Crystal & Case & Theory & Remark & Result \\
\hline
amorphous Si3N4 with 4.3 NH2 and 4.3 NH per 100 Å² of surface & reaction Mo(CO)6 → Mo(CO)5* + CO at a full inhibitor layer of benzotriazole (bound by benzotriazole + NH2* → C6H4N3* + NH3; 3.4 per nm²), less one molecule per cell,, 1.16 nm² surface unit cell, gas-phase pressure of 10 Pa & transition-state theory on optB88-vdW//r²SCAN+rVV10 & not checked against measurements; its edge-sharing tetrahedra may be unusually reactive; one patch of a glass that a learned potential made; the slab has a lower form; with estimated vibrations & log10 of the surface reaction rate constant relative to the adsorbed state, k in s⁻¹, T = 250 °C -2.7 \\
amorphous Al2O3 with 7.2 OH/nm² & reaction [C6H5O]* + MoO2Cl2 → Cl* + [C6H5O]MoO2Cl at a full inhibitor layer of phenol (bound by phenol + OH* → C6H5O* + H2O; 3.6 per nm²), less one molecule per cell,, 1.11 nm² surface unit cell, gas-phase pressure of 10 Pa & transition-state theory on optB88-vdW//r²SCAN+rVV10 & not checked against measurements; from a constrained structure, not a true saddle; one patch of a glass that a learned potential made; the slab has a lower form; the top may be a constrained point on the way into the layer; with estimated vibrations & log10 of the surface reaction rate constant relative to the adsorbed state, k in s⁻¹, T = 400 °C 4.7 \\
amorphous HfO2 with 6.7 OH/nm² & reaction Hf(NMe2)4 → HfC8H24N4(H)* (in which the surface's O-H bond parts, with what it took from the surface in brackets; Hf(NMe2)4 = tetrakis(dimethylamido)hafnium) at a full inhibitor layer of (diethylamino)trimethylsilane (bound by SiMe3(NEt2) + H* → SiC3H9* + C4H11N; 2.5 per nm²), less one molecule per cell,, 1.19 nm² surface unit cell, gas-phase pressure of 10 Pa & transition-state theory on HSE06-D3(BJ)//r²SCAN+rVV10 & not checked against measurements; one patch of a glass that a learned potential made; with estimated vibrations & log10 of the surface reaction rate constant relative to the adsorbed state, k in s⁻¹, T = 250 °C 5.6 \\
bare Ru(0001) & reaction Ru(tmm)(CO)3 → Ru(tmm)(CO)3* (between the inhibitors; Ru(tmm)(CO)3 = tricarbonyl(trimethylenemethane)ruthenium) at a full inhibitor layer of trimethylamine (bound by NMe3 → C3H8N* + ½ H2; 3.2 per nm²), less one molecule per cell,, 1.57 nm² cell, gas at 10 Pa & transition-state theory on rev-vdW-DF2//r²SCAN+rVV10 & not checked against measurements; from a constrained structure, not a true saddle; the top may be a constrained point on the way into the layer; with estimated vibrations & log10 of the surface reaction rate constant relative to the adsorbed state, k in s⁻¹, T = 250 °C 9.5 \\
methylated amorphous SiO2 as a model for SiOCH, with 2.8 Si–CH3 nm⁻² and 1.4 OH nm⁻² & reaction O-H* + Ru(tmm)(CO)3 → O-Ru(CO)3(tmm·H)* (Ru(tmm)(CO)3 = tricarbonyl(trimethylenemethane)ruthenium) at a full inhibitor layer of methanesulfonic acid (bound by MeSO3H + OH* → CH3SO3* + H2O; 0.7 per nm²), 1.45 nm² surface unit cell, gas-phase pressure of 10 Pa & transition-state theory on optB88-vdW//r²SCAN+rVV10 & not checked against measurements; one patch of a glass that a learned potential made; the slab may have a lower form; with estimated vibrations & log10 of the surface reaction rate constant relative to the adsorbed state, k in s⁻¹, T = 250 °C -10.1 \\
pristine (100) surface of TiN & reaction MoCp2H2 → C10H11Mo* + H* (by C-H scission, with the H going to the surface's N; MoCp2H2 = bis(cyclopentadienyl)dihydridomolybdenum), 1.16 nm² surface unit cell, gas-phase pressure of 10 Pa & transition-state theory on optB88-vdW//r²SCAN+rVV10 & r2SCAN+rVV10 missed its lab check on sticking probabilities; a higher saddle may lie on the way; crowded by its periodic images; the adsorbed molecule has a nearly broken bond; with estimated vibrations & log10 of the surface reaction rate constant relative to the adsorbed state, k in s⁻¹, T = 250 °C 1.0 \\
bare Cu(111) & reaction AlHMe2 → AlHMe* + Me* (AlHMe2 = hydridodimethylaluminium), 0.88 nm² cell, gas at 10 Pa & transition-state theory on rev-vdW-DF2//r²SCAN+rVV10 & this method missed its lab check on sticking probabilities; with estimated vibrations & log10 of the surface reaction rate constant relative to the adsorbed state, k in s⁻¹, T = 250 °C 8.2 \\
bare W(110) & reaction Mo(C6H6)2 → C12H11Mo* + H* (by C-H scission) at a full inhibitor layer of acetylacetone (enol) (bound by Hacac → C5H7O2* + ½ H2; 2.7 per nm²), 1.48 nm² cell, gas at 10 Pa & transition-state theory on rev-vdW-DF2//r²SCAN+rVV10 & not checked against measurements; from a constrained structure, not a true saddle; the top may be a constrained point on the way into the layer; with estimated vibrations & log10 of the surface reaction rate constant relative to the adsorbed state, k in s⁻¹, T = 250 °C -18.4 \\